| Crystal | Space group | Functional | Remark | Result |
|---|---|---|---|---|
| cubic B4PN3 | P-43m, #215 | PET-OMat-S (machine-learned potential) | without LO-TO splitting | top zone-centre optical mode 1127 cm⁻¹ |
| tetragonal Cu2Ru2AsSb | P4mm, #99 | LDA | - | computed band-gap energy 0.00 eV |